- HfZrTi2N4 in P4mm, (110) surface, 8.8 Å film: HSE theoretical band gap 0.0 eV
- VLa₂AsO₈ in #119: r²SCAN formation enthalpy -3.0 eV atom⁻¹
- MgPbSnS3 in P3m1, (11-20) surface, 7.9 Å film: GGA-PBEsol theoretical direct band gap 1.506 eV
- wurtz-stannite CdAg₂GeS₄, Fe on the Ag site, substitution level 1/8: LDA (remark: doubtful: it includes the strain energy of another functional's geometry) ΔE_sub 0.6 eV
- BiZnSrH in #156, (112̄0) face, 6.7 Å thin film: optB88-vdW theoretical direct band gap 1.262 eV
- CrRb₃H₆ in #225, (110) face, 6.2 Å thin film: HSE net magnetic moment μ 0.3 Bohr magnetons per atom
- Al₂CuCoRu₂ in #123, (101) face, 8.3 Å thin film: SG4 mean density of states in a window of roughly ±0.2 eV centred on EF 1.073 states/eV per atom
- Sr₂SbBr, slab cut parallel to the (001) plane, t_film ≈ 10 Å, surface ∥ parent {100}_cubic, outermost Sb → P: r²SCAN theoretical band gap 1.5 eV
- Na₅AsO₄Te in #129: GGA-PBEsol volume 20 Å³/atom
- FeSi2 in P4/mmm, Ca substituting for Fe, 1 in 8: PBEsol+DMFT largest long-lived d-shell local moment in the paramagnetic state 0.494 μB, largest instantaneous d-shell magnetic moment 1.652 μB
- PdCs₂H₂ in #58, (001) face, 10.8 Å thin film: r²SCAN VBM depth below vacuum 2.9 eV
- Ga₄Ir₂Sr₃ in #12, (010) face, 6.7 Å thin film: HSE mean density of states in a window of roughly ±0.2 eV centred on EF 0.361 states/eV per atom
- Sc4PS4 in I4/m: GGA-PBEsol (remark: without LO-TO splitting) highest-frequency Γ mode without LO–TO splitting 358 cm-1
- Mo2GaC MAX phase in P63/mmc, (10-10) surface, 10.5 Å film: HSE (remark: doubtful: it includes the strain energy of another functional's geometry) surface energy σ 2.8 J m-2
- potassium hydrogen selenite in #2, (110) face, 10.0 Å thin film: TASK VBM depth below vacuum 6.6 eV
- PdZrMoSe6 in Cm, sheet, 1 layer: rVV10 (remark: doubtful) E_vac − EF 5.5 eV